With rev-vdW-DF2 on r2SCAN+rVV10 geometries, we obtain for the reaction Si-H + HBr → Si-Br + H2 of one molecule with one Si-H bond in Si36N22C28H54 model of a-SiCN:H at 39 at% H (one representative 1.47 Å bond, attacked Si coordinated by 1 H and 3 N, leaving H by 1 Si) (remark: not checked against measurements; the glass is a bond-switching model) a relative energy ΔE of the reactant complex (free gas + empty glass = 0) of -0.54 eV. With rev-vdW-DF2 on r2SCAN+rVV10 geometries, we obtain for the reaction Si-O + H2O → Si-OH + H-O of one molecule with one Si-O bond in low-density amorphous SiO2 (single 1.63 Å bond picked for low TS energy, attacked Si 4-fold coordinated by O, leaving O 2-fold coordinated by Si, bond angle at that O 125°) (remark: not checked against measurements; the glass is a bond-switching model) a relative energy ΔE of the reactant complex (free gas + empty glass = 0) of -0.50 eV. With r2SCAN on r2SCAN+rVV10 geometries, we obtain for the reaction Si-O + NH3 → Si-NH2 + H-O of one molecule with one Si-O bond in OSG network (SiCOH) of composition Si32C16O48H32 whose bridging units are 25% CH2 (single 1.62 Å bond picked for low TS energy, attacked Si 4-fold coordinated by O, leaving O 2-fold coordinated by Si, bond angle at that O 135°) (remark: not checked against measurements; the glass is a bond-switching model) a relative energy ΔE of the reactant complex (free gas + empty glass = 0) of 0.01 eV. With rev-vdW-DF2 on r2SCAN+rVV10 geometries, we obtain for the reaction Si-CH3 + H2O → Si-OH + CH4 of one molecule with one Si-CH3 bond in hydrogenated amorphous silicon carbide (a-SiC:H, 42 at.% H, Si40C44H60 cell) (at one 1.89 Å bond picked for a low product, with the attacked Si bonded to 3 C and 1 Si, and the leaving C to 3 H and 1 Si at angles of 107°, 107° and 119° to the bond) (remark: not checked against measurements; the glass is a bond-switching model) a relative energy ΔE of the reactant complex (free gas + empty glass = 0) of 0.56 eV. With PBE0-D3(BJ) on r2SCAN+rVV10 geometries, we obtain for the reaction La-O + NH3 → La-NH2 + H-O of one molecule with one La-O bond in amorphous phase of LaAlO3 (one representative site: d(La–O) = 2.45 Å, attacked La neighbors 6 O, leaving O neighbors 1 Al + 3 La, ∠La–O–X = 99°, 112°, 121° from this bond) (remark: not checked against measurements; a learned potential made the glass; other bonds change too; the search is unsure in glasses with a metal) a relative energy ΔE of the reactant complex (free gas + empty glass = 0) of 1.68 eV. With rev-vdW-DF2 on r2SCAN+rVV10 geometries, we obtain for the reaction P-O + H2O → P-OH + H-O of one molecule with one P-O bond in BPSG (Si28B6P4O75 model, Si:B:P = 14:3:2) (P–O scission at a site chosen as representative, 1.56 Å bond, target P bound to 4 O, leaving-group O shared by 1 P and 1 Si with a bridging angle of 151°) (remark: not checked against measurements; the glass is a bond-switching model; other bonds change too) a relative energy ΔE of the reactant complex (free gas + empty glass = 0) of -0.95 eV. With r2SCAN on r2SCAN+rVV10 geometries, we obtain for the reaction Si-O + NH3 → Si-NH2 + H-O of one molecule with one Si-O bond in a-SiO_x with x = 1.75 (simulation cell: Si40O70) (single 1.63 Å bond picked for low TS energy, attacked Si 4-fold coordinated by O, leaving O 2-fold coordinated by Si, bond angle at that O 137°) (remark: not checked against measurements; the glass is a bond-switching model) a relative energy ΔE of the reactant complex (free gas + empty glass = 0) of -0.40 eV. With r2SCAN on r2SCAN+rVV10 geometries, we obtain for the reaction Si-O + H2O → Si-OH + H-O of one molecule with one Si-O bond in amorphous phase of ZrSiO4 (at one typical 1.64 Å bond of the attacked SiO4 unit, leaving O shared by 1 Si and 2 Zr, its other bonds at 113° and 132° to this one) (remark: not checked against measurements; a learned potential made the glass; other bonds change too; the search is unsure in glasses with a metal) a relative energy ΔE of the reactant complex (free gas + empty glass = 0) of -0.77 eV. Calculations on the reaction Si-O + HBr → Si-Br + H-O of one molecule with one Si-O bond in methyl-terminated OSG (SiCOH) with Me/Si ≈ 0.67 (Si27C18O45H54 cell) (for one representative 1.62 Å Si–O bond, attacked Si coordinated by 4 O, leaving O by 2 Si, Si–O–Si angle 139°) with PBE0-D3(BJ) on r2SCAN+rVV10 geometries (remark: not checked against measurements; the glass is a bond-switching model) yield a relative energy ΔE of the reactant complex (free gas + empty glass = 0) of -0.41 eV. With PBE0-D3(BJ) on r2SCAN+rVV10 geometries, we obtain for the reaction Si-Si + H2O → Si-OH + H-Si of one molecule with one Si-Si bond in amorphous SiOₓ with x = 1.5 (modelled as Si44O66) (at one 2.42 Å bond picked for a low transition state and for a low product, with the attacked Si bonded to 2 O and 2 Si, and the leaving Si to 2 O and 2 Si at angles of 102°, 111° and 117° to the bond) (remark: not checked against measurements; the glass is a bond-switching model) a relative energy ΔE of the reactant complex (free gas + empty glass = 0) of -0.25 eV. Calculations on the reaction Si-O + NH3 → Si-NH2 + H-O of one molecule with one Si-O bond in amorphous phase of Al2SiO5 (one bond selected for low product energy, r = 1.6 Å, CN(attacked Si) = 4 O, CN(leaving O) = 1 Si + 1 Al, angle at the leaving atom 156°) with r2SCAN on r2SCAN+rVV10 geometries (remark: not checked against measurements; a learned potential made the glass; other bonds change too; the search is unsure in glasses with a metal) yield a relative energy ΔE of the reactant complex (free gas + empty glass = 0) of -1.00 eV. With r2SCAN on r2SCAN+rVV10 geometries, we obtain for the reaction Si-H + HF → Si-F + H2 of one molecule with one Si-H bond in silicon-rich amorphous SiN:H network in which H makes up 13% of the atoms (Si52N56H16 cell) (one representative 1.48 Å bond, attacked Si coordinated by 1 H and 3 N, leaving H by 1 Si) (remark: not checked against measurements; the glass is a bond-switching model) a relative energy ΔE of the reactant complex (free gas + empty glass = 0) of -0.32 eV.